DFT results

1. Nb3Ti3Ge2Si in P-62m, hexagonal, (10-10) slab, d_slab = 5.9 Å: PBEsol density of states within about 0.2 eV of the Fermi level 1.190 states/eV per atom
2. La2PtPdP2 in P-6m2, neutral La vacancy, 24-atom cell: r2SCAN mean outward shift of the defect site's first shell of neighbours -0.009 Å, largest shift of a host atom 0.058 Å
3. BaOsCoO6 in P312, (11-20) surface, 10.2 Å film: r2SCAN surface energy 0.67 J/m²
4. InFe2Zr2 in P4/mbm, tetragonal, Ta_{Zr}, 1 in every 12 substituted: r2SCAN substitution energy 0.85 eV
5. Ge7SSe3Te3 in Cm, monoclinic, Al_{Ge} (site 2 of 7), 1 in every 28 substituted: PET-MAD-S 1.6 (machine-learned potential) substitution energy -0.66 eV
6. PtSnHfSe6, Hf_{Sn}× in a sheet, simulation box of 36 atoms: r2SCAN ionization potential 6.06 eV
7. SnCdRb2 in Cmcm, orthorhombic, V_{Sn}×, 32-atom supercell, elemental reference states: r2SCAN+D3(BJ) (remark: doubtful: it includes the strain energy of another functional's geometry) formation energy 2.01 eV
8. W3Ta2Ti in P4/mmm, tetragonal, Hf_{Ta}, 1 in every 8 substituted: r2SCAN substitution energy 0.75 eV
9. CaGe3S4 in Pm, Al substituting for Ge (site 1 of 3), 8.33% Al: HSE06 theoretical widest gap near the Fermi level 0.609 eV, theoretical gap between filled and empty levels 0.000 eV
10. YClBr2 in C2/m, monoclinic, two-dimensional (2D) nanosheet, 1L nanosheet: rVV10 electron affinity 3.61 eV
11. GaNi2Zr2Sb in I-42d, tetragonal, (110) slab, d_slab = 4.2 Å: PBEsol ionization potential 3.89 eV
12. CdC4N2H4Cl2 in C2/m, Te substituting for Cl, 1 in 4: LDA (remark: doubtful: the k-mesh, or the interpolation on it, may be too coarse) net spin moment of the cell 0.333 μB, largest spin moment on one atom 0.189 μB
13. ThCs2H2S4 in P-1, triclinic: optPBE-vdW (remark: doubtful) hole mass (harmonic mean over directions) 1.141 m_e
14. NbSe2 in Cm, monoclinic, As_{Se} (site 2 of 2), 1 in every 24 substituted: r2SCAN+D3(BJ) lattice constant a 5.984 Å, lattice constant b 3.458 Å, lattice constant c 6.679 Å, mean distance from the doped site to its 3 nearest neighbours 2.570 Å, change in volume per atom -0.202 %
15. K2SiAs2 in Ibam, orthorhombic, Se_{As}, 1 in every 12 substituted: HSE06 substitution energy -0.06 eV
16. Cu2PSe4 in I-42m, tetragonal: PBEsol volume 21.6 Å³ per atom